## LiTaSiO₅ (space group #14)
r²SCAN results
density: 5.15 g/cc
energy relative to the most stable decomposition products: -12 meV atom⁻¹
cohesive energy: 6.54 eV/atom

## CuFeGa4O8 (space group I-4m2)
r2SCAN+U results
density: 5.99 g/cc
energy relative to the most stable decomposition products: 63 meV atom⁻¹
electronic density of states at the Fermi level N(EF): 0.37 per eV per atom

## Ac2AuO2 (space group I4/mmm)
r²SCAN results
density: 9.63 g/cc
cohesive energy: 5.94 eV/atom

## C₂N₂ (space group #61)
r²SCAN results
density: 1.23 g/cc
energy relative to the most stable decomposition products: 736 meV atom⁻¹
cohesive energy: 5.47 eV/atom

## Ti₂VC₃ (space group #71)
r²SCAN results
density: 5.20 g/cc
energy relative to the most stable decomposition products: 24 meV atom⁻¹
electronic density of states at the Fermi level N(EF): 0.34 per eV per atom

## AgFeCl5 (space group C2/c)
r2SCAN+rVV10 results
density: 3.10 g/cc
energy relative to the most stable decomposition products: 45 meV atom⁻¹
cohesive energy: 2.93 eV/atom

## Li₄Sn₃V₅O₁₆ (space group #1)
r²SCAN results
density: 4.94 g/cc
energy relative to the most stable decomposition products: 87 meV atom⁻¹
cohesive energy: 5.31 eV/atom

## ScTaC (space group #59)
r²SCAN results
density: 8.53 g/cc
energy relative to the most stable decomposition products: 6 meV atom⁻¹
cohesive energy: 7.14 eV/atom
electronic density of states at the Fermi level N(EF): 0.30 per eV per atom